Computed values

HgCa2NaF8 (Pmmm, orthorhombic) was studied in r2SCAN, where its magnitude of ms(Hg) with SOC equals 0.28 μ_B.
Within r2SCAN, LiTl2PdF6 (I4/mmm) is found to have a magnitude of ms(Pd) with SOC of 0.60 μ_B.
NbTaTi (P3m1, trigonal) was studied in r2SCAN, where its magnitude of ms(Ti) with SOC equals 0.33 μ_B.
ThCeKTe6 (Amm2, orthorhombic) was studied in r²SCAN+rVV10, where its magnitude of ms(Ce) with SOC equals 0.61 μ_B.
PuNaO2 (C2/c, monoclinic) was studied in r2SCAN, where its magnitude of ms(Pu) with SOC equals 4.21 μ_B and its total spin moment (SOC included) equals 4.85 μB per formula unit.
Within r²SCAN+rVV10, OsCl6 (P-31m) is found to have a magnitude of ms(Os) with SOC of 1.03 μ_B and a total spin moment (SOC included) of 1.87 μB per formula unit.
PtCo2Ti (P4/mmm, tetragonal) was studied in r2SCAN, where its magnitude of ms(Ti) with SOC equals 0.58 μ_B, its magnitude of ms(Co) with SOC equals 1.44 μ_B and its total spin moment (SOC included) equals 1.86 μB per formula unit.
UAgNa2Se4 (P2/m, monoclinic) was studied in r²SCAN+rVV10, where its magnitude of ms(U) with SOC equals 1.39 μ_B.
SnNiZnF6 (P312, trigonal) was studied in r²SCAN+U, where its magnitude of ms(Ni) with SOC equals 1.75 μ_B.
CoIr6Ga5 (Immm) was studied in r2SCAN, where its magnitude of ms(Co) with SOC equals 2.07 μ_B, its magnitude of ms(Ir) with SOC equals 0.11 μ_B and its total spin moment (SOC included) equals 2.62 μB per formula unit.
Ni3Ir2Cu (Fddd) was studied in r2SCAN, where its magnitude of ms(Ir) with SOC equals 0.35 μ_B and its total spin moment (SOC included) equals 2.38 μB per formula unit.
Within r2SCAN, Co4Ni4Pt (I4/mmm) is found to have a magnitude of ms(Co) with SOC of 2.02 μ_B, a magnitude of ms(Ni) with SOC of 0.77 μ_B, a magnitude of ms(Pt) with SOC of 0.35 μ_B and a total spin moment (SOC included) of 10.72 μB per formula unit.